Calculated properties

We ran r²SCAN+rVV10 on the band of the bend of OH bonded to Si (mixed with the Si-O stretch of OH bonded to Si; one mode per cell) at the reacting site after the step O-H* + Hf(MeCp)2Me(OMe) → O-Hf(MeCp)2Me* + MeOH on α-cristobalite SiO2(101) surface with 4.9 single silanol groups per nm² (1.6 nm² cell) (remark: such values missed their lab check in r2SCAN+rVV10; the product may have lower forms) and found that its harmonic wavenumber is 888 cm-1.